First-principles data

We ran GGA-PBEsol on Hf3TiC4 (Pm-3m) and found that its heat of formation is -1.0 eV atom⁻¹.

We ran r²SCAN on Al3NP2 (P3m1) (using the Ga3NP2 cell parameters) and found that its computed min. direct gap is 0.573 eV.